Crystal & Case & Method & Remark & Energy of the heaped or upright form less the flat-lying form [eV] \\
\hline
a 4-atom Sn cluster on bare RuAl(110) & unreacted with the surface & DFT-PBEsol & the same calculation in r2SCAN+rVV10 missed its lab check & 1.44 \\
Pd_3 on clean rutile TiO$_2$(110) & unreacted with the surface & r2SCAN+rVV10 & this method missed its lab check; depends on the slab's thickness & 0.60 \\
1T-HfS$_2$-monolayer-supported Mn4 cluster & unreacted with the surface & r2SCAN+rVV10 & this method missed its lab check; its magnetic state differs between methods; the flat form isn't level & -0.09 \\